First-principles data

| crystal | space group | case | functional | H···O distance to the nearest acceptor that the O–H bond points toward [Å] | O···O distance to the nearest acceptor that the O–H bond points toward [Å] | θ(O-H...O) to the closest acceptor in front of the O-H bond [degrees] |
|---|---|---|---|---|---|---|
| rhombohedral LAO | R-3c, #167 | interstitial hydrogen complexed with strontium incorporated on the lanthanum sublattice, charge 0, C1 symmetry, atom: the defect's H, with 1 O, 1 Sr and 1 La as neighbours | r2SCAN meta-GGA | 1.72 | 2.58 | 143 |